First-principles data

a single W adatom on Au(111) under 1.5% of biaxial compression by r2SCAN+rVV10 -> closest Au separation at the diffusion saddle point (lowest-barrier hop) 2.60 Å, zTS − z_top(clean) for the lowest-barrier hop 1.95 Å, q_Bader at the saddle point of the easiest hop 0.67 e, absolute Hirshfeld spin moment of the adatom at the saddle point of the easiest hop 3.66 μ_B